With r2SCAN+U, we obtain for copper(II) metaarsenite in P4<sub>2</sub>/mbc (remark: with HSE06's ε∞) a NAC-corrected ω<sub>max</sub> at Γ of 798 1/cm.

With B3LYP, we obtain for fluorite calcium fluoride a NAC-corrected ω<sub>max</sub> at Γ of 463 1/cm and a ν<sub>LO</sub>(Γ) of 463 1/cm. In experiments on it, the zone-centre LO phonon is 482 cm⁻¹ (cubic, 298 K).

Calculations on chalcopyrite zinc germanium phosphide in I-42d with BLYP yield a NAC-corrected ω<sub>max</sub> at Γ of 353 1/cm.

Calculations on scheelite-type CaMoO4 in I41/a with revPBE yield a NAC-corrected ω<sub>max</sub> at Γ of 874 1/cm.